Simulation summary

Compound & Symmetry & Functional & Remark & net magnetic moment μ [μ_B/atom] & experimental value \\
\hline
Au2IBr & C2/m & r²SCAN+D4 & - & 0.00 & - \\
Hf(SeO3)2 & P2_1/c & r²SCAN & - & 0.00 & - \\
Sr11Bi3N3Te2 & P4mm & r²SCAN & - & 0.00 & - \\
BaNiN & Cmcm & r²SCAN+rVV10 & - & 0.00 & - \\
ZnAl2Se4 & Pm & HSEsol & - & 0.00 & - \\
FeH2F5 & C2/c & r²SCAN & - & 0.00 & - \\
LaC6 & P6/mmm & r²SCAN & - & 0.00 & - \\
Cs3NaAu4 & Pmmn & r²SCAN & - & 0.00 & - \\
Cs3EuAlTe4 & C2 & PBE & - & 0.78 & - \\
W3TeSe2S3 & Cm & r²SCAN+rVV10 & - & 0.00 & - \\
MgIrGa2 & Fm-3m & PBE & - & 0.00 & - \\
V2Mn4AlAs & P4/mmm & r²SCAN & - & 1.20 & - \\
Pd7Ga & P-6m2 & PBE & - & 0.00 & - \\
WS2 & P6_3/mmc & HSE06+D3 & - & 0.00 & - \\
Er3NiAl3Si2 & P-62m & r²SCAN & 4f moments left out & 0.00 & - \\
K5Co2S6 & C2/m & r²SCAN & - & 0.00 & - \\
LuCuGaO4 & R3m & r²SCAN & - & 0.00 & - \\
CuBeS2 & P3m1 & r²SCAN+rVV10 & - & 0.00 & - \\
RbFeO2 & P6_322 & r²SCAN+U & - & 0.00 & - \\
LuFeO3 & R3c & r²SCAN+U & - & 0.00 & LuFeO3 (orthoferrite, Pnma): saturation moment per atom 0.0108 μB (in a saturating field, weak ferromagnetic moment of canted antiferromagnet) \\
Lu6Co7Ni5 & R-3m & r²SCAN & the magnetic order is undecided & 0.51 & - \\
Ho2Pd2Cd & P4/mbm & r²SCAN & 4f moments left out & 0.00 & - \\
Nb2Ni3Ge & P6_3/mmc & r²SCAN & - & 0.52 & - \\
Y2HfOs6 & R-3m & PBE & - & 0.00 & - \\